Formula	Symmetry	Case	Functional	Remark	Result
rhombohedral barium titanate	-	interstitial Ar atom, best-case growth conditions for incorporation, μ_Ar = 0 eV with the elemental standard state as zero	r²SCAN with HSE06 band edges	a lower state may be missing; the guest may have taken a host atom's site; not checked against measurements	defect formation energy at the valence band maximum (q = +3) 2.32 eV; defect formation energy at the valence band maximum (q = +2) 3.13 eV; defect formation energy at the valence band maximum (q = 0) 7.93 eV; E_form (EF at midgap) 7.09 eV
β-gallium oxide	-	substitutional Re impurity at the Ga site, 4i lattice site bonded to 6 O, mean bond length 2.00 Å, best-case growth environment, elemental-referenced chemical potentials of 0 eV (Re) and -1.52 eV (Ga)	r²SCAN with HSE06 band edges	an unsure finite-size correction; not checked against measurements	defect formation energy at the valence band maximum (q = +4) -5.38 eV; defect formation energy at the valence band maximum (q = +3) -5.00 eV
tetragonal lead titanate	-	substitutional Sb impurity at the Ti site, dopant-favourable growth limit, (Δμ_Sb, Δμ_Ti) = (0, -5.38) eV with respect to the elements	r²SCAN with HSE06 band edges	not checked against measurements	defect formation energy at the valence band maximum (q = +1) -0.93 eV; defect formation energy at the valence band maximum (q = 0) 1.66 eV; defect formation energy at the valence band maximum (q = -1) 3.74 eV; E_form (EF at midgap) 0.60 eV
cadmoselite (cadmium selenide)	-	substitutional Ru impurity at the Cd site, dopant-favourable growth limit, (Δμ_Ru, Δμ_Cd) = (0, -0.63) eV with respect to the elements	r²SCAN+rVV10 with HSE06 band edges	not checked against measurements	defect formation energy at the valence band maximum (q = +2) 1.17 eV; defect formation energy at the valence band maximum (q = +1) 1.71 eV; defect formation energy at the valence band maximum (q = 0) 2.60 eV; defect formation energy at the valence band maximum (q = -1) 4.38 eV; E_form (EF at midgap) 2.50 eV
triclinic HZO (HfZrO₄)	P-1, No. 2	substitutional La impurity at the Zr site, ordered alloy, under the most favorable growth conditions for the defect, Δμ_La = -8.08 eV and Δμ_Zr = -9.04 eV relative to the elemental phases	r²SCAN with HSE06 band edges + a polaron self-interaction correction	not checked against measurements	defect formation energy at the valence band maximum (q = 0) 2.99 eV
rhombohedral yttrium oxyfluoride	-	substitutional N impurity at the F site, dopant-favourable growth limit, (Δμ_N, Δμ_F) = (-1.03, -5.22) eV with respect to the elements	r²SCAN with HSE06 band edges	an unsure finite-size correction; not checked against measurements	defect formation energy at the valence band maximum (q = +4) -3.10 eV
cubic InAl₃P₄	P-43m, No. 215	substitutional Ag impurity at the Al site, ordered alloy, under the most favorable growth conditions for the defect, Δμ_Ag = 0 eV and Δμ_Al = -1.42 eV relative to the elemental phases	r²SCAN with HSE06 band edges	not checked against measurements	defect formation energy at the valence band maximum (q = +1) 1.71 eV; defect formation energy at the valence band maximum (q = 0) 2.04 eV; defect formation energy at the valence band maximum (q = -2) 4.29 eV
3C-silicon carbide	-	substitutional La impurity at the C site, dopant-favourable growth limit, (Δμ_La, Δμ_C) = (-1.03, -0.01) eV with respect to the elements	r²SCAN with HSE06 band edges	not converged with the cell's size; an unsure finite-size correction; not checked against measurements	defect formation energy at the valence band maximum (q = +4) 7.60 eV; defect formation energy at the valence band maximum (q = +3) 8.06 eV; defect formation energy at the valence band maximum (q = +2) 9.07 eV; E_form (EF at midgap) 11.30 eV
monoclinic YAl₃N₄	Cm, No. 8	substitutional Mo impurity at the Al site, alloy with ordered site occupancy, 2a crystallographic site with 4 adjacent nitrogen atoms, 1.95 Å away on average, μi set to the energy per atom of each pure element	hybrid DFT (HSE06)	a hybrid suits this metal reservoir poorly; not checked against measurements	defect formation energy at the valence band maximum (q = -1) 7.34 eV
wurtzite BeO	P63mc	Ta on Be's site, in the growth that favours it most, with chemical potentials relative to the elements of 0 eV for Ta and -1.59 eV for Be	r²SCAN with HSE06 band edges	not converged with the cell's size; an unsure finite-size correction; not checked against measurements	defect formation energy at the valence band maximum (q = +3) -6.27 eV; defect formation energy at the valence band maximum (q = +2) -2.89 eV; defect formation energy at the valence band maximum (q = -3) 32.22 eV; defect formation energy at the valence band maximum (q = -4) 41.63 eV; defect formation energy at the valence band maximum (q = -5) 51.64 eV
sinoite (disilicon dinitride oxide)	-	substitutional vanadium impurity at the Si site, dopant-favourable growth limit, (Δμ_V, Δμ_Si) = (-1.68, -1.69) eV with respect to the elements	r²SCAN with HSE06 band edges	not checked against measurements	defect formation energy at the valence band maximum (q = +1) -0.27 eV; defect formation energy at the valence band maximum (q = 0) 1.81 eV; defect formation energy at the valence band maximum (q = -1) 5.45 eV; defect formation energy at the valence band maximum (q = -2) 11.88 eV; E_form (EF at midgap) 1.81 eV
cubic calcium fluoride (CaF₂)	Fm-3m, No. 225	substitutional Si impurity at the F site, Δμi = 0 for all elements, relative to the elemental phases	hybrid DFT (HSE06)	not checked against measurements	defect formation energy at the valence band maximum (q = -1) 19.41 eV; defect formation energy at the valence band maximum (q = -2) 27.25 eV; defect formation energy at the valence band maximum (q = -3) 35.35 eV
3R-molybdenum disulfide	-	interstitial H atom, best-case growth conditions for incorporation, μ_H = -0.71 eV with the elemental standard state as zero	r²SCAN+rVV10 with HSE06 band edges	a lower state may be missing; not checked against measurements	defect formation energy at the valence band maximum (q = +1) 1.33 eV; defect formation energy at the valence band maximum (q = 0) 2.28 eV; defect formation energy at the valence band maximum (q = -1) 3.42 eV; E_form (EF at midgap) 2.04 eV
cubic Zn₄SeS₃	P-43m, No. 215	substitutional Sb impurity at the Se site, ordered alloy, under the most favorable growth conditions for the defect, Δμ_Sb = -0.15 eV and Δμ_Se = -1.7 eV relative to the elemental phases	r²SCAN with HSE06 band edges	not checked against measurements	defect formation energy at the valence band maximum (q = +2) 0.93 eV; defect formation energy at the valence band maximum (q = +1) 0.89 eV; defect formation energy at the valence band maximum (q = -1) 2.97 eV; E_form (EF at midgap) 1.46 eV
normal spinel magnesium aluminate	-	interstitial Cl atom, best-case growth conditions for incorporation, μ_Cl = -1.2 eV with the elemental standard state as zero	r²SCAN with HSE06 band edges	a lower state may be missing; not converged with the cell's size; not checked against measurements	defect formation energy at the valence band maximum (q = +2) 3.22 eV; defect formation energy at the valence band maximum (q = +1) 4.03 eV
α-germanium telluride	-	substitutional Sb impurity at the Ge site, dopant-favourable growth limit, (Δμ_Sb, Δμ_Ge) = (-0.28, 0) eV with respect to the elements	r²SCAN+rVV10 with HSE06 band edges + a hydrogenic model with r²SCAN's band mass	not checked against measurements	defect formation energy at the valence band maximum (q = 0) 1.01 eV